First-principles data

| crystal | symmetry | system | method | remark | theoretical bandgap energy [eV] | experiment |
|---|---|---|---|---|---|---|
| In2GaAlP4 | Cm | -3.6% biaxial strain in the (100) plane | LDA | - | 0.82 | unstrained Al0.25Ga0.25In0.5P (alloy, F-43m): band gap = 2.25 eV (disordered alloy, at direct-indirect crossover composition) |
| Ti2WAl5 | Pmmm | - | HSE | - | 0.00 | - |
| InSnF5 | Immm | -1.5% biaxial strain in the (001) plane | HSE | - | 2.97 | - |
| Zr2N | P4_2/mnm | on the lattice of Ti2N | HSE | - | 0.00 | - |
| tantalum pentoxide (Ta2O5) | Pmmn | at 20 GPa | HSE | - | 3.77 | Ta2O5 (phase not stated) at ambient pressure: band gap = 4.0 eV |
| PdNi3Ge2 | P4mm | - | GGA-PBEsol | - | 0.00 | - |
| Zr6ZnSn | Pm-3 | - | HSE | - | 0.00 | - |
| Ta4Zr2C3 | P3m1 | - | r2SCAN-L | - | 0.00 | - |
| TiAs2O6Br2 | P-3 | - | rVV10 | doubtful: the cells may differ in a second way, such as a distortion that only some of them made, so their differences needn't come from the stated change | 1.25 | - |
| In3BP4 | R3m | on the lattice of Ga3BP4 | mTASK | - | 0.15 | - |
| NiAl2 | Fm-3m | - | GGA-PBEsol | - | 0.00 | - |
| KNaZr2O6 | Cm | - | HSE | - | 5.05 | - |
| Cs5AuO2Se | P4/mmm | on the lattice of Cs5AuO2Te | HSE | - | 2.24 | - |
| ordered Na0.5Li1.5S | P-4m2 | - | DD-r2SCANH | - | 5.50 | - |
| CaMnBr5Cl | P1 | - | evGW0@r2SCAN | - | 2.63 | - |
| K2LiScI2Br4 | I4/m | - | HSE | - | 4.12 | - |